DFT results

lithium tantalate (R3c, rhombohedral), structure type LiNbO3, tensile axis ∥ [2-1-13], other σ_ij = 0 by DFT-r2SCAN => length of the most stretched Ta–O bond at 0% tensile strain 2.068 Å, length of the most stretched Ta–O bond at 1% tensile strain 2.087 Å, length of the most stretched Ta–O bond at 2.5% tensile strain 2.123 Å, length of the most stretched Ta–O bond at 5% tensile strain 2.207 Å, length of the most stretched Ta–O bond at 7.5% tensile strain 2.329 Å, length of the most stretched Ta–O bond at 8.8% tensile strain 2.405 Å